First-principles data

With r²SCAN, we obtain for Ba4Y2Cu7O15 (Cmmm) a closest Cu–O contact distance of 1.82 Å, a closest Y–O contact distance of 2.37 Å and a closest Ba–O contact distance of 2.74 Å.